Simulation summary

[HSE06@PBE] ordered InBr₀.₇₅Cl₀.₂₅, two-dimensional crystal: ionisation energy = 5.16 eV
[DFT-PBEsol] Cs3RbCl4 (Im-3m): electron effective mass = 0.38 mₑ
[DFT-PBEsol] TaW₃(010) slab (Cmmm, no. 65), 6.8 Å thick film: density of states within about 0.2 eV of the Fermi energy = 0.861 states/eV per atom
[PBE+D3(BJ)] HfSSe (Cm, no. 8), two-dimensional crystal, 1L nanosheet: CBM depth below vacuum = 5.01 eV
[DFT-PBE] Ta2NbC3 (I4/mmm), neutral C interstitial, 30-atom cell: density of states within about 0.4 eV of the Fermi energy = 0.335 states/eV per atom
[DFT-PBEsol] 3C-GeC, neutral carbon vacancy, periodic cell with 32 atoms (remark: doubtful: the moment doesn't fit the electron count, so bands are partly filled on this k-mesh): calculated largest spacing between adjacent energy levels near the Fermi level = 1.052 eV, calculated energy of the lowest unoccupied state relative to the highest occupied state = 0.000 eV
[PET-OMat-S (machine-learned potential)] Be3CdS3Se (R3m), (11-20) surface, 5.4 Å film: E_surf = 0.24 J m⁻²
[DFT (LDA)] ordered Sn₀.₂₅Ge₀.₇₅ (P3m1, no. 156), neutral germanium-on-tin antisite (site 1 of 2), periodic cell with 32 atoms (remark: doubtful): density of states within about 0.4 eV of the Fermi energy = 0.137 states/eV per atom
[DFT-PBE] wurtzite GaP (P63mc), (11-20) surface, 3.9 Å film: CBM depth below vacuum = 3.79 eV; vs experiment: GaP (F-43m): electron affinity 4 eV (300 K)
[DFT-PBEsol] CuZr₂(110) slab (I4/mmm, no. 139), 4.5 Å thick film: density of states within about 0.2 eV of the Fermi energy = 1.556 states/eV per atom
[DFT (LDA)] theta-Al2O3 (C2/m), Ga substituting for Al (4-fold site), 1 in 12: substitution energy = 2.92 eV
[HSE06@PBE] SnSi₂(010) slab (Imm2, no. 44), 12.4-Å-thick slab passivated with hydrogen: ionisation energy = 4.76 eV